Calculated properties

* MnCoFe6Pt2Ni6 (Cm, No. 8): DFT-PBEsol magnetic moment per atom 1.55 Bohr magnetons per atom
* Zr3MoRh2 (P4/mmm, No. 123), neutral V_Mo center, 24-atom cell, from the pure elements: SCAN (remark: doubtful: it includes the strain energy of another functional's geometry) defect formation enthalpy ΔH_f 1.43 eV
* Ti6Ge2Si (P31m), neutral Ti-on-Ge antisite, 54-atom cell: DFT-HSE06 density of electronic states g(E) within roughly 0.4 eV on either side of the Fermi level 0.451 states/eV per atom
* ordered AgIn0.5Ga0.5Se0.5Te1.5 (P1, No. 1): DFT-PBEsol ΔH_f -0.26 eV atom⁻¹
* KCd4As3 (R-3m, No. 166): DFT-r2SCAN density of electronic states g(E) within roughly 0.4 eV on either side of the Fermi level 0.060 states/eV per atom
* LaRuSn (C2/m, No. 12): r2SCAN+SOC density of electronic states g(E) within roughly 0.2 eV on either side of the Fermi level 0.398 states/eV per atom
* Nb11Mo (Cmmm, No. 65): DFT-HSE06 density of electronic states g(E) within roughly 0.4 eV on either side of the Fermi level 1.125 states/eV per atom
* MgZrN2, (001) slab, about 11 Å thick ({11-20} on the underlying hexagonal axes), with Cu for the outermost Mg: SCAN+rVV10 density of electronic states g(E) within roughly 0.2 eV on either side of the Fermi level 0.057 states/eV per atom
* ScNb2B6 (P6/mmm, No. 191), (10-10) facet, 13.9 Å film: DFT (LDA) (remark: doubtful: it includes the strain energy of another functional's geometry) specific surface energy 4.20 J/m^2
* Fe4Pt5 (I4/mmm): PET-OMat-S (machine-learned potential) atomic volume 14.3 Å3/atom
* ordered Mg0.75Cd0.25TiN2 (P1, No. 1): SCAN (remark: doubtful: it includes the strain energy of another functional's geometry) ΔH_mix relative to CdTiN2 (Pna21) and MgTiN2 (Pna21) 36.33 meV/atom
* LiCdInSe3 (Cm, No. 8), (010) facet, 10.5 Å film: MACE-MPA-0 (machine-learned potential) specific surface energy 0.33 J/m^2
* Mg2Sc2Ag3 (R-3m, No. 166): DFT-r2SCAN density of electronic states g(E) within roughly 0.4 eV on either side of the Fermi level 0.554 states/eV per atom
* SrSnS2 (Pmn2_1, No. 31), (100) facet, 10.4 Å film: HLE17 ionization energy 4.85 eV
* Pd8In2Bi (Cmmm, No. 65), Sn_In center, 1 in 6: BEEF-vdW density of electronic states g(E) within roughly 0.4 eV on either side of the Fermi level 0.379 states/eV per atom
* double perovskite Ba2CdTeO6, (110) facet, 8.8 Å film: DFT-PBEsol electron affinity χ 4.90 eV
* MoMnGaC (P6_3mc, No. 186), N_C center, 1 in 8: DFT-HSE06 net spin magnetic moment per cell 24.17 μB, largest local spin magnetic moment μ_spin 3.594 μB
* Ba3Au (R-3m, No. 166), (11-20) facet, 13.8 Å film: PET-OMAD-S (machine-learned potential) specific surface energy 0.31 J/m^2
* ordered AgCl0.5Br0.5 (I-42d, No. 122): MS2 (remark: doubtful: it includes the strain energy of another functional's geometry) ΔH_f -0.31 eV atom⁻¹
* ZrCu4Al8 (Immm), neutral C interstitial, 26-atom cell: DFT-HSE06 density of electronic states g(E) within roughly 0.4 eV on either side of the Fermi level 0.252 states/eV per atom
* NbVGe2Sb2 (P4mm, No. 99), neutral Sb_V center, 24-atom cell: MS-B86bl density of electronic states g(E) within roughly 0.4 eV on either side of the Fermi level 0.422 states/eV per atom
* Hf5S6Se2Te2 (Cm), Lu substituting for Hf (next to 4 S, 1 Se and 1 Te), 1 in 10: r2SCAN+D3(BJ) unit cell dimension a 22.95 Å, lattice parameter b 3.681 Å, lattice parameter c 9.291 Å, average distance from the dopant site to its 6 nearest neighbors 2.724 Å, change in average atomic volume 0.764 %
* C15 ZrFe2 (Fd-3m), neutral Fe-on-Zr antisite, 24-atom cell: DFT-PBEsol mean outward displacement of first-shell atoms from the defect site -0.040 Å, displacement d_max of the most displaced host atom 0.132 Å
* FePd2Cu (P4/mmm, No. 123), (110) facet, 3.8 Å film: DFT-PBEsol magnetic moment per atom 0.97 Bohr magnetons per atom
* ordered Hf0.5Ti2.5VN2 (Pm, No. 6), Mo_V center (site 1 of 2), 16.7% Mo: rev-vdW-DF2 density of electronic states g(E) within roughly 0.4 eV on either side of the Fermi level 0.574 states/eV per atom
* Cu3AsSe4 (P-43m), P substituting for Se, 25% P: AM05 density of electronic states g(E) within roughly 0.4 eV on either side of the Fermi level 0.463 states/eV per atom
* La5SnTe4 (I4/m), (100) surface, 10.2 Å film: DFT-r2SCAN workfunction 2.79 eV
* KBaSb (F-43m, No. 216): DFT-r2SCAN atomic volume 46.7 Å3/atom
* SnNb2MoS8 (P3m1, No. 156), Ta_Nb center (site 2 of 2), 1 in 6: r2SCAN+D3(BJ) density of electronic states g(E) within roughly 0.4 eV on either side of the Fermi level 0.245 states/eV per atom, spin polarisation near the Fermi level -36.72 %, largest local spin magnetic moment μ_spin 0.500 μB
* GeTiSe3 (R-3), sheet, 2 layers: DFT-HSE06 electron affinity χ 4.75 eV
* Sr2SiS4 (Ama2, No. 40), neutral Li_i center, 28-atom cell: DFT-PBEsol (remark: doubtful) net spin magnetic moment per cell 0.333 μB, largest local spin magnetic moment μ_spin 0.027 μB
* BaZn2Ga6 (P4/mmm, No. 123), Li_Ga center (10-fold site), 1 in 24: DFT (LDA) (remark: doubtful: it includes the strain energy of another functional's geometry) energy of substitution -0.94 eV